Computed values

At the B2GP-PLYP-D3(BJ)//ωB97X-D3(BJ) level, gaseous Cr(CO)4(N2) (name: tetracarbonyl(dinitrogen)chromium) (remark: not checked against measurements; the double hybrid and the other functionals disagree; a ground state's spin is unsure; spin-contaminated; this method's vertical and adiabatic electronic energies are in an impossible order, so at least one is poor) shows an adiabatic ionization energy of 8.82 eV.
At the PBE0-D3(BJ)//ωB97X-D3(BJ) level, gaseous SeMe(NHtBu) (name: (tert-butylamido)(methyl)selenium) (remark: not checked against measurements; the ion is at best metastable) shows an adiabatic ionization energy of 7.16 eV, an AEA (anion consists of loosely bound fragments) of -0.02 eV and an anion vertical detachment energy (anion consists of loosely bound fragments) of 2.20 eV.
According to B2GP-PLYP-D3(BJ)//ωB97X-D3(BJ), gaseous MoF5(SMe) (name: pentafluoro(methanethiolato)molybdenum) (remark: not checked against measurements; the ion is at best metastable) has an adiabatic ionization energy of 9.68 eV.